formula	space group	case	functional	remark	result
amorphous HfO₂ with 6.7 OH per 100 Å² of surface	-	reaction O-H* + HfCp(NMe2)3 → O-Hf(C5H5)(NMe2)2* + HNMe2 (HfCp(NMe2)3 = (cyclopentadienyl)tris(dimethylamido)hafnium) at a full inhibitor layer of iodoethane (bound by EtI → C2H5* + I*; 1.7 per nm²), less one molecule per cell,, 1.19 nm² cell, gas at 10 Pa	transition-state theory on ωB97M-V//r²SCAN+rVV10	not checked against measurements; one patch of a glass that a learned potential made; with estimated vibrations	Arrhenius activation energy of the reaction from the adsorbed state (250 °C) 0.57 eV; log10 of the rate constant of the reaction from the adsorbed state in s⁻¹ (250 °C) 6.3; log10 of the reverse rate constant in s⁻¹ (250 °C) 12.0; log10 of the reaction probability per collision (250 °C) -0.1
the reactant complex of the gas-phase reaction HfCp2Cl2 + SiH3OSiOSiH3 → Hf(SiCl(OSiH3)2)Cp2Cl	-	singlet; second reactant: a molecular model of a twofold Si, which is a silylene; surface modeled: silica	ωB97X-D3(BJ)	-	entropy at 298 K and 1 bar relative to the separated reactants -183.8 J/(mol K); total Hirshfeld charge on the first reactant's atoms 0.15 e
Ge	-	Oᵢ–Va(Ge) pair, in its lowest form at each charge	DFT-HSE06	-	change in formation energy at a hydrostatic volume change of -1.5% (charge -1, Fermi level at the valence band top) -84 meV; change in formation energy at a hydrostatic volume change of +1.5% (charge -1, Fermi level at the valence band top) 70 meV; change in formation energy at -2% biaxial strain in the (001) plane in the most favourable orientation (charge -1, Fermi level at the valence band top) -580 meV; change in formation energy at +2% biaxial strain in the (001) plane in the most favourable orientation (charge -1, Fermi level at the valence band top) -217 meV; change in formation energy at -1% strain under uniaxial stress along [110] in the most favourable orientation (charge -1, Fermi level at the valence band top) -212 meV; change in formation energy at +1% strain under uniaxial stress along [110] in the most favourable orientation (charge -1, Fermi level at the valence band top) -52 meV
Cu	Fm-3m	randomly distributed Si_Cu substitutional defects, 5.8 per 100 lattice sites, atoms at rest, averaged over directions	PBEsol + Kubo-Greenwood	not checked against measurements	residual resistivity 14.6 μΩ cm; residual resistivity per defect concentration 2.5 μΩ cm per % of sites
Si2ON2	Cmc21	Al on Si's site, in the growth that favours it most, with chemical potentials relative to the elements of -2.48 eV for Al and -1.6 eV for Si	r²SCAN with HSE06 band edges + a polaron self-interaction correction	not checked against measurements	formation energy with Fermi level at valence band top (charge 0) 2.46 eV
the gas-phase dissociation Zr(OH)2⁺ → Zr(OH) + OH⁺	-	-	ωB97M-V//ωB97X-D3(BJ)	not checked against measurements	dissociation energy at 0 K 12.25 eV
amorphous Ga-Zn oxide (Ga:Zn = 1:1)	-	O atom (neighbours Ga at 1.83 Å (which has 3 O), Ga at 1.85 Å (4 O), Zn at 2.04 Å (4 O); 3.05 Å from the defect) at an O vacancy holding one H (charge 0; as H on metal; the missing O was bonded to 2 Ga and 1 Zn; nearest metals Ga at 1.8 Å, Ga at 2.0 Å, Zn at 2.4 Å, Ga at 3.6 Å and Ga at 3.7 Å)	HSE06 on r²SCAN geometries	a learned potential made the glass; this form is never the stable one in HSE06	net s spin on the atom (in its PAW sphere) 0.004 electrons; net p spin on the atom (in its PAW sphere) 0.044 electrons
Hf₀.₅Zr₀.₅O₂, tetragonal, S.G. P42/nmc, cation sites 12.5% Gd and 12.5% Nb	-	stress-free, one quasi-random Hf12Zr12Gd4Nb4O64 cell	DFT-r2SCAN	not checked against measurements	mean optical permittivity 4.94
Si	-	Mg(Si) defect, charge 0, spin 1, about C3v symmetry, nucleus: Si with 4 Si at 2.34 to 2.36 Å, 3.69 Å from the atom with the most spin, mean of 3 alike	r²SCAN on HSE06 geometries	-	net spin on the atom (in its Voronoi cell) 0.026 electrons
amorphous Si₃N₄ surface with 4.3 NH₂ and 4.3 NH groups per nm²	-	N atom (in C6H18HfN3; bonded to 2 C and Hf; N-C 1.45 Å, N-Hf 2.07 Å) of the adsorbed product of the step N-H* + Hf(NMe2)4 → N-Hf(NMe2)3* + HNMe2, coverage 0.86 per nm²	PBEsol ΔSCF on r²SCAN+rVV10 geometries	not checked against measurements; one small patch, and a learned potential made the glass; the surface is metastable, as it has a lower form; the product may have lower forms	core-level N 1s binding-energy shift (relative to N bonded to 2 C and Hf in gaseous Hf(NMe2)4) -1.07 eV
a-InGaZnO₄ (cooling rate 270 K/ps)	-	O atom (of a hydroxyl; neighbours Zn at 2.05 Å (which has 4 O), Ga at 2.06 Å (5 O), In at 2.59 Å (6 O); H at 0.976 Å; 0.98 Å from the defect) at interstitial H (charge +1; as a hydroxyl; nearest metals Ga at 2.4 Å, Zn at 2.5 Å, Zn at 2.6 Å, In at 2.9 Å and Zn at 2.9 Å)	r²SCAN with half a core hole	such values missed their lab check; a learned potential made the glass; includes a lasting rearrangement of the glass	shift of the onset of the O K-edge absorption (relative to the same atom without the defect) 1.65 eV; shift of the centroid of the O K-edge absorption (relative to the same atom without the defect) 1.33 eV
dissociative electron capture by gaseous HfHCl₂ to give HfHCl⁻ and atomic chlorine	-	-	CCSD(T)//ωB97X-D3(BJ)	not checked against measurements	thermochemical threshold energy at 0 K 4.27 eV
amorphous In-Ga-Zn-O (In:Ga:Zn = 1:1:2)	-	O atom (of a hydroxyl; neighbours Ga at 1.95 Å (which has 4 O), Zn at 2.01 Å (4 O), In at 2.35 Å (5 O); H at 0.981 Å; 0.98 Å from the defect) at interstitial H (charge +1; as a hydroxyl; nearest metals Ga at 2.5 Å, Zn at 2.6 Å, Zn at 2.6 Å, Ga at 2.7 Å and In at 2.7 Å)	HSE06 ΔSCF on r²SCAN geometries	a learned potential made the glass; without the cell's charged background, about 0.2 eV higher per unit of positive charge	core-level O 1s binding-energy shift (relative to its element's mean in the defect-free film) 1.83 eV
gaseous O2	-	name: oxygen	ωB97M-V//ωB97X-D3(BJ)	the singlet is spin-contaminated, so the true gap is probably about twice this	electronic energy of the singlet relative to the triplet 0.54 eV
rutile TiO2	-	(110) film clamped to the lattice of WO2, space group Imma	DFT-PBEsol	not checked against measurements	lowest zone-center optical phonon (24-atom cell, no LO-TO splitting) 64 cm-1; highest zone-center optical phonon (24-atom cell, no LO-TO splitting) 807 cm-1
vacuum-separated ZrO₂ (001) slab containing 6 cation planes and constructed from the non-centrosymmetric orthorhombic structure (space group Pca2_1)	-	polar axis c, 1×2 cell, with 3 × (OH⁻ added on the positive face and H⁺ added on the negative face) per 53 Å² cell	r²SCAN+rVV10	not checked against measurements	mean bond length in cation layer 1 (counted from the polarization's positive face) 2.108 Å; mean bond length in cation layer 2 (counted from the polarization's positive face) 2.148 Å; mean bond length in cation layer 3 (counted from the polarization's positive face) 2.147 Å; mean bond length in cation layer 4 (counted from the polarization's positive face) 2.148 Å; mean bond length in cation layer 5 (counted from the polarization's positive face) 2.145 Å; mean bond length in cation layer 6 (counted from the polarization's positive face) 2.110 Å
amorphous indium gallium oxide with an atomic In:Ga ratio of 1:5	-	Ga atom (with a share of the trapped electrons; neighbours O at 1.81, 1.88 and 1.89 Å; nearest metal In at 2.58 Å; 2.74 Å from the defect) at interstitial H (charge -1; as a hydroxyl; nearest metals Ga at 2.6 Å, Ga at 2.6 Å, Ga at 2.7 Å, Ga at 2.8 Å and Ga at 2.8 Å)	DFT-r2SCAN	such values missed their lab check; a learned potential made the glass; metals trap two of the electrons, and in HSE06 such forms are almost never as stable as charge +1; includes a lasting rearrangement of the glass	quadrupole coupling C_Q of ⁷¹Ga -22.3 MHz; field-gradient asymmetry η 0.61
LuSi	Cmcm	Va(Si) defect	r²SCAN + transition-state theory with r²SCAN vibrations	this method missed its lab check on diffusion in compounds; a lower path may exist	log10 of the defect's own diffusion coefficient in cm²/s at 300 °C (along a) -36.9
Lu4Ni13C4	Cmmm	r2SCAN structure, axes c < a < b	r²SCAN with spin–orbit coupling + Boltzmann transport with a constant mean free path	not checked against measurements	transverse orbital magnetoresistance Δρ/ρ (averaged over three axes, with field times mean free path at 100 T nm) 3.7 %; transverse orbital magnetoresistance Δρ/ρ (averaged over three axes, with field times mean free path at 1000 T nm) 70 %; longitudinal orbital magnetoresistance Δρ/ρ (averaged over three axes, with field times mean free path at 100 T nm) 1.3 %; longitudinal orbital magnetoresistance Δρ/ρ (averaged over three axes, with field times mean free path at 1000 T nm) 21 %
SiOCH model surface of methylated a-SiO₂ (2.8 Si-CH₃/nm², 1.4 OH/nm²)	-	reaction Ru(tmm)(CO)3 → Ru(tmm)(CO)2* + CO (Ru(tmm)(CO)3 = tricarbonyl(trimethylenemethane)ruthenium) at a full inhibitor layer of butylphosphonic acid (bound by BuPO3H2 + OH* → PC4H10O3* + H2O; 0.7 per nm²), 1.45 nm² cell, gas at 10 Pa	transition-state theory on r²SCAN+rVV10	not checked against measurements; one patch of a glass that a learned potential made; the slab may have a lower form; with estimated vibrations	log10 of the rate constant of desorption of the gaseous product in s⁻¹ (250 °C) 12.6; log10 of the reaction probability per collision (250 °C) -17.9
CoSi₂	Fm-3m	Ni(Si) defect	PBEsol on r²SCAN geometries	not checked against measurements	solution energy (against bulk Ni and bulk Si) 1.27 eV
Mo(CO)₅ surface species on tetragonal MoSi₂(110) with Mo and Si in the outermost layer	-	-	optB88-vdW//rev-vdW-DF2	the same calculation in rev-vdW-DF2 missed its lab check; a pose with a barely broken bond is lower; some starts fell apart, so it may be short-lived	formation energy (against Mo(s), CH4(g), H2O(g) and H2(g)) 6.57 eV
amorphous In-Ga-Zn oxide (In:Ga:Zn = 4:2:3)	-	Zn atom (bonded to 4 O at 1.93 to 2.05 Å), defect-free, quenched sample 1	DFT-r2SCAN	such values missed their lab check; a learned potential made the glass	quadrupole coupling C_Q of ⁶⁷Zn -17.5 MHz; field-gradient asymmetry η 0.66
gaseous MnS2	-	name: manganese disulfide	ωB97M-V//ωB97X-D3(BJ)	spin-contaminated	ground-state spin multiplicity 4
HfSiO₄	I4₁/amd	Va(O) defect, net spin 0 μB at charge 0 and 1 μB at charge -1	DFT-HSE06	one charge is never the lowest (negative U); such values missed their lab check	relaxation energy (charge 0, from the geometry of charge -1) 1.64 eV; Huang Rhys factor (charge 0, from the geometry of charge -1) 66; effective phonon energy (charge 0, along the 0/-1 configuration coordinate) 21 meV; relaxation energy (charge -1, from the geometry of charge 0) 0.91 eV; Huang Rhys factor (charge -1, from the geometry of charge 0) 37; effective phonon energy (charge -1, along the 0/-1 configuration coordinate) 18 meV
an isolated pair of neutral N and Ta atoms	-	lowest electronic state found, classical scattering by the repulsive part of the potential, by centre-of-mass energy	scalar-relativistic Hartree-Fock	not checked against measurements	momentum-transfer cross section (at 100 eV) 2.67 Å²; momentum-transfer cross section (at 300 eV) 1.66 Å²; momentum-transfer cross section (at 1000 eV) 0.851 Å²; momentum-transfer cross section (at 3000 eV) 0.406 Å²
W in place of one Si atom 3.3 Å below the Ni/Si-terminated NiSi(010) surface	-	axes b < a < c	r²SCAN+rVV10 on rescaled rev-vdW-DF2 geometries	the same calculation in rev-vdW-DF2 missed its lab check on pure metals	substitution energy (W taken from solid W, Si returned to solid Si) 2.61 eV; segregation energy (from the like site 5.0 Å deep, negative if this site is favored) -0.81 eV
amorphous Al₂O₃ with 7.2 OH per 100 Å² of surface	-	reaction O-H* + SiMe3Cl → O-SiMe3* + HCl (SiMe3Cl = chlorotrimethylsilane), 1.11 nm² cell	HSE06-D3(BJ)//r²SCAN+rVV10	not checked against measurements; one patch of a glass that a learned potential made; other bonds change too; the slab has a lower form	reaction energy (from the separated reactants to the adsorbed products) -0.81 eV; reaction energy (from the separated reactants to the separated products) -0.47 eV; desorption energy of the gaseous product 0.35 eV
AlH₂I on Al-terminated θ-CuAl₂(001)	-	-	r²SCAN+rVV10//rev-vdW-DF2	the same calculation in rev-vdW-DF2 missed its lab check on binding energies	harmonic free energy of adsorption at 10 Pa (200 °C) -0.79 eV; harmonic free energy of adsorption at 10 Pa (300 °C) -0.52 eV; harmonic free energy of adsorption at 10 Pa (400 °C) -0.26 eV
hydroxylated tetragonal SrTiO3(001), SrO-ended, with 3.3 OH that bridge two Sr and 3.3 lattice OH per nm²	-	band of the bend of OH bonded to two Sr and Ti (the lower in wavenumber of 2 such; 4 modes per cell), 1.2 nm² cell	DFT-PBEsol	not checked against measurements; the real surface's full reconstruction is left out	infrared intensity (per cell, field normal to the surface) 0.0 km/mol
TiF₄(ad) + Al(CH₃CH(CH₂)CH₃)2(ad) → TiF₃(ad) + Al(CH₃CH(CH₂)CH₃)2F(ad) on Al₃Ti(110) (Al-terminated)	-	-	harmonic transition-state theory on r²SCAN+rVV10//rev-vdW-DF2	the same calculation in rev-vdW-DF2 missed its lab check on barriers; may include the slab's own magnetism; the barrier may be too low, as DFT didn't follow the whole path	log10 of the backward rate constant in s⁻¹ (300 °C, per site at unit coverages) 5.9
gaseous ZrBr3	-	name: zirconium tribromide	r²SCAN-D4//ωB97X-D3(BJ)	not checked against measurements	adiabatic ionization energy 7.59 eV; vertical electron affinity 1.24 eV